Calculated properties

compound & space group & system & functional & volume [Å³ per atom] \\
\hline
CoPO₄ & Pnma, No. 62 & - & r2SCAN+U & 11.2 \\
Zr2NbSe6 & C2/m & - & r2SCAN+rVV10 & 24.9 \\
(Sr₀.₂₅Ca₀.₇₅)₂SiO₄ & P2₁/c, No. 14 & statistically disordered mixed crystal & DFT (r2SCAN) & 12.7 \\
SrB₂H₆ & R3m, No. 160 & - & r2SCAN+rVV10 & 10.2 \\
AlZn₂CuTe₄ & I-42m, No. 121 & - & r2SCAN+rVV10 & 27.6 \\
Nb0.5V0.5 & Im-3m & random alloy & DFT (r2SCAN) & 15.7 \\
Nb(Se₀.₇₅S₀.₂₅)₂ & P6₃/mmc, No. 194 & statistically disordered mixed crystal & r2SCAN+rVV10 & 21.7 \\
MgTa0.714Bi1.286O6 & P42/mnm & random alloy & DFT (r2SCAN) & 12.2 \\